Calculated properties

At the HISS level, Mg on Ga's site with added H near the interface of Al2O3 on GaN(0001) (6.2 Å from the Al$_2$O$_3$/Ga-face GaN(0001) interface (interface 1), on the GaN side) (remark: one site in one model; not checked against measurements) shows a binding energy with respect to atomic H (positive = exothermic binding), q = 0 → 0 of 3.94 eV, a binding energy relative to an isolated H atom (positive if bound) with the Fermi level at the valence band maximum of GaN of 3.94 eV, a binding energy relative to an isolated H atom with the Fermi level at midgap of GaN (positive = bound) of 2.34 eV and a hydrogen binding energy referenced to the isolated atom in the n-type limit (Fermi energy at the CBM of GaN, positive if favorable) of 0.32 eV. At the HISS level, N_O with added H near the a-SiO$_2$/a-InGaZnO$_4$ interface (at a depth of 1.1 Å in amorphous InGaZnO$_4$ from interface 2) (remark: one site in one model; includes a wider rearrangement of the stack; an unsure charge correction; the passivant doesn't stay bonded at the defect; its depth differs with its charge; not checked against measurements) shows a binding energy with respect to atomic H (positive = exothermic binding), q = +5 → +5 of 3.21 eV. According to DFT-HSE06, an O vacancy with added H near the interface of amorphous La2O3 on amorphous SiO2 (0.3 Å into the amorphous SiO2 from interface 1) (remark: one site in one model; includes a wider rearrangement of the stack; its depth differs with its charge; not checked against measurements) has a binding energy of H relative to a free H atom (positive if bound), Fermi level at the CBM of amorphous La$_2$O$_3$ of 2.99 eV. At the HISS level, Sn on Ga's site with added H near the interface of amorphous Al2O3 on β-Ga2O3(-201) (2.3 Å into the β-Ga2O3 from interface 1) (remark: one site in one model; its depth differs with its charge; not checked against measurements) shows a binding energy (positive if bound) relative to a free H atom (Fermi level at the VBM of β-Ga2O3) of 5.67 eV, a binding energy (positive if bound) relative to a free H atom (Fermi level at mid-gap of β-Ga2O3) of 2.99 eV and a binding energy (positive if bound) relative to a free H atom (Fermi level at the CBM of β-Ga2O3) of 0.31 eV. According to DFT-HSE06, an O vacancy with added H near the interface of SiO2 on the polar faces of 4H-SiC (model 3) (0.8 Å into the a-SiO$_2$ from interface 1, (0001) Si face of 4H-SiC in contact with SiO$_2$) (remark: one site in one model; the passivant doesn't stay bonded at the defect; not checked against measurements) has a binding energy with respect to atomic H (positive = exothermic binding), q = +2 → +2 of 2.47 eV. At the HISS level, N on Si's site with added H near the interface of nitrided SiO2 on Si(001) (distance from interface 1 into the Si: 7.6 Å) (remark: one site in one model; the passivant doesn't stay bonded at the defect; not checked against measurements) shows a binding energy with respect to atomic H (positive = exothermic binding), q = 0 → 0 of 3.01 eV, a binding energy relative to an isolated H atom with the Fermi level at the Si valence band maximum (positive = bound) of 2.57 eV, an E$_b$ vs. free H atom (E$_F$ at Si midgap, positive if bound) of 3.01 eV and an E$_b$ vs. free H atom (E$_F$ = E$_C$ of Si, positive if bound) of 2.83 eV. According to HISS, the Ga vacancy-H complex in the near-interface region of Al$_2$O$_3$ on As-terminated (001) In$_{0.5}$Ga$_{0.5}$As (5.4 Å below the upper Al$_2$O$_3$/As-terminated In$_{0.5}$Ga$_{0.5}$As(001) interface (interface 1), in the In$_{0.5}$Ga$_{0.5}$As) (remark: one site in one model; not checked against measurements) has a binding energy with respect to atomic H (positive = exothermic binding), q = -1 → -1 of 2.92 eV, a binding energy with respect to atomic H (positive = exothermic binding), q = -2 → -2 of 3.16 eV and a hydrogen binding energy referenced to the isolated atom in the n-type limit (Fermi energy at the CBM of In$_{0.5}$Ga$_{0.5}$As, positive if favorable) of 3.06 eV.